Formula & System & Method & Remark & Result \\
\hline
H-terminated Si(110) (one H per surface Si atom) & etch step (*Si)(*SiH)2Si• + HBr(g) → (*Si)(*SiH)2SiBr + H(g) (the dangling bond taking Br from HBr), computational cell spanning 1.25 nm² in the surface plane & r2SCAN+rVV10 & this method missed its lab check on barriers; a lower path may exist; no saddle was found; semilocal DFT tends to lower or remove radicals' barriers & Ea (from the adsorbed state) 0.59 eV \\
silanol-terminated alpha-quartz SiO2 (0001) surface, 9.7 OH nm⁻², all geminal & etch step (*O)SiF3 + HF(g) + H2O(g) → *OH + H2O(g) + SiF4(g) (HF breaking the last Si-O back bond, with H2O as the proton's relay; once the site has reacted with 1 HF), simulation cell with a 1.44 nm² cross-section parallel to the surface & RPBE//r2SCAN+rVV10 & r2SCAN+rVV10 missed its lab check on barriers; a higher saddle may lie on the way & Ea from the adsorbed state 1.89 eV; ΔETS (relative to the separated reactants) 1.19 eV; activation energy of the reverse reaction, measured from the adsorbed products 1.50 eV \\